- CaMgTeSe (R3m): r²SCAN+rVV10 density 4.35 g/cm3, decomposition energy (negative if stable) 61 meV atom⁻¹, E_coh per atom 3.95 eV per atom
- Al₂Hf (Cmmm, #65): DFT (r2SCAN) density 7.38 g/cm3, decomposition energy (negative if stable) 46 meV atom⁻¹, E_coh per atom 5.01 eV per atom, N(EF) 0.28 per eV per atom [expt.: Al2Hf (P63/mmc): density = 7.532 g/cm³ (X-ray)]
- TiMnCa₂O₆ (P2₁/c, #14): DFT (r2SCAN) density 4.33 g/cm3, decomposition energy (negative if stable) -11 meV atom⁻¹, E_coh per atom 5.96 eV per atom
- H₂BPO₅ (P1, #1): r²SCAN+rVV10 density 2.47 g/cm3, decomposition energy (negative if stable) 4 meV atom⁻¹, E_coh per atom 5.23 eV per atom
- NiCu2In6 (P-3m1): DFT (r2SCAN) density 7.95 g/cm3, decomposition energy (negative if stable) -3 meV atom⁻¹, E_coh per atom 3.10 eV per atom, N(EF) 0.32 per eV per atom
- Hg₂Ba₂NaCsTe₂Se₂F₂ (C2/m, #12): DFT (r2SCAN) density 5.68 g/cm3, decomposition energy (negative if stable) 45 meV atom⁻¹, E_coh per atom 3.35 eV per atom
- Na8HgTe4 (P4/mmm): r²SCAN+rVV10 density 3.78 g/cm3, decomposition energy (negative if stable) 27 meV atom⁻¹, E_coh per atom 2.52 eV per atom
- Sn₇In₉PTe₁₅ (R3̄m, #166): r²SCAN+rVV10 density 6.61 g/cm3, decomposition energy (negative if stable) 62 meV atom⁻¹, E_coh per atom 3.09 eV per atom, N(EF) 0.40 per eV per atom
- Ta₅C₃N₃ (C2/m, #12): DFT (r2SCAN) density 12.93 g/cm3, decomposition energy (negative if stable) 172 meV atom⁻¹, E_coh per atom 7.78 eV per atom, N(EF) 0.27 per eV per atom
- HfLiCsTe₃ (Cmcm, #63): r²SCAN+rVV10 density 5.97 g/cm3, decomposition energy (negative if stable) 5 meV atom⁻¹, E_coh per atom 3.93 eV per atom
- Hf4Zr2PbSnB10 (P3m1): DFT (r2SCAN) density 9.97 g/cm3, decomposition energy (negative if stable) 54 meV atom⁻¹, E_coh per atom 6.73 eV per atom, N(EF) 0.12 per eV per atom
- ZrGeO₃ (C2/c, #15): DFT (r2SCAN) density 4.95 g/cm3, E_coh per atom 6.35 eV per atom
- ReSm₂BC (Pnma, #62): DFT (r2SCAN) density 9.14 g/cm3, decomposition energy (negative if stable) 88 meV atom⁻¹, N(EF) 0.43 per eV per atom
- CaSrRbNF₂ (P3m1, #156): DFT (r2SCAN) density 3.97 g/cm3, decomposition energy (negative if stable) 55 meV atom⁻¹, E_coh per atom 4.23 eV per atom
- ZnRh₂MnSb (I4/mmm, #139): DFT (r2SCAN) density 9.08 g/cm3, decomposition energy (negative if stable) 20 meV atom⁻¹, E_coh per atom 4.10 eV per atom, N(EF) 0.30 per eV per atom
- GaAl4N5 (P63mc): r²SCAN+rVV10 density 3.89 g/cm3, decomposition energy (negative if stable) 5 meV atom⁻¹, E_coh per atom 5.68 eV per atom
- Sc₂Ca₂O₅ (Cmcm, #63): r²SCAN+rVV10 density 3.76 g/cm3, decomposition energy (negative if stable) 36 meV atom⁻¹, E_coh per atom 6.63 eV per atom
- GaZn₈Ag₁₂Pd₁₂Sr₁₂ (Pm3̄m, #221): DFT (r2SCAN) density 7.21 g/cm3, decomposition energy (negative if stable) 77 meV atom⁻¹, E_coh per atom 3.09 eV per atom, N(EF) 0.37 per eV per atom
- K2NbF7 (P21/c): DFT (r2SCAN) density 3.25 g/cm3, decomposition energy (negative if stable) -32 meV atom⁻¹, E_coh per atom 4.81 eV per atom [expt.: density = 3.21 g/cm³ (monoclinic)]
- MoTa₂O₆ (P3̄1m, #162): r²SCAN+U density 8.58 g/cm3, decomposition energy (negative if stable) 143 meV atom⁻¹
- LaSI (Pmmn), no spin: r²SCAN+rVV10 density 4.25 g/cm3, E_coh per atom 5.06 eV per atom [expt.: LaSI (orthorhombic, Pbca): density = 5.18 g/cm³ (X-ray density)]
- RbAg2VO4 (I-42m): r²SCAN+rVV10 density 5.57 g/cm3, decomposition energy (negative if stable) 15 meV atom⁻¹, E_coh per atom 4.58 eV per atom
- Al₄Ba (I4/mmm, #139): DFT (r2SCAN) density 3.45 g/cm3, decomposition energy (negative if stable) -106 meV atom⁻¹, E_coh per atom 3.56 eV per atom, N(EF) 0.23 per eV per atom [expt.: density = 3.54 g/cm³ (X-ray density)]
- AlLiCs₂As₂ (Ibam, #72): r²SCAN+rVV10 density 4.37 g/cm3, decomposition energy (negative if stable) -55 meV atom⁻¹, E_coh per atom 2.98 eV per atom